Simulation summary

[r²SCAN+rVV10] MnNi2Zn [Pmmm]: density of states within about 0.2 eV of the Fermi level = 0.358 states/eV per atom, mean Fermi velocity = 5.784 10⁵ m/s, spin polarisation near the Fermi level = -0.72 %, largest spin moment on one atom = 3.727 μB
[PET-MAD-S 1.6 (machine-learned potential)] ordered In0.25Ga0.75Sb [Pm]: lowest optical phonon at the zone centre (negative if imaginary) = 40.13 cm⁻¹